Computed values

crystal & space group & theory & result & experiment \\
\hline
sodium ferrate(VI) (Na2FeO4) & Cmcm & r2SCAN+U & mass per unit volume 2.94 g cm⁻³; E_hull (compound itself excluded from the hull) 125 meV per atom & - \\
Ho3Pd8Sb4 & Pm-3m & r²SCAN & mass per unit volume 10.47 g cm⁻³; electronic density of states at the Fermi level N(EF) 0.263 per eV per atom & - \\
omega-zirconium & - & r²SCAN & mass per unit volume 6.55 g cm⁻³; E_hull (compound itself excluded from the hull) 0 meV per atom; E_coh 5.69 eV/atom; electronic density of states at the Fermi level N(EF) 0.87 per eV per atom & density = 6.59 g/cm³ (ω); Zr (P63/mmc): cohesive energy = 6.25 eV per atom (0 K) \\
K3CrO4 & Fmm2 & r2SCAN+U & mass per unit volume 2.81 g cm⁻³ & - \\
Ba2CdBi2 & Ibam & PBE & mass per unit volume 6.56 g cm⁻³; E_hull (compound itself excluded from the hull) 15 meV per atom; E_coh 2.69 eV/atom & - \\
Bi4Ge5Te11 & Cm & r2SCAN+D4 & mass per unit volume 6.83 g cm⁻³ & - \\
K2NaBi & P6_3/mmc & r2SCAN+rVV10 & mass per unit volume 3.33 g cm⁻³; E_hull (compound itself excluded from the hull) -10 meV per atom; E_coh 1.91 eV/atom & - \\
KCrI4 & R-3 & PBE & mass per unit volume 4.16 g cm⁻³; E_hull (compound itself excluded from the hull) 146 meV per atom; E_coh 2.35 eV/atom; electronic density of states at the Fermi level N(EF) 0.50 per eV per atom & - \\